CuPt-type In₀.₅Ga₀.₅P, silicon dopant on a gallium site (Si_Ga) by HSE → (0/+1) charge transition level above the VBM 1.47 eV, (0/+1) charge transition level below the CBM 0.01 eV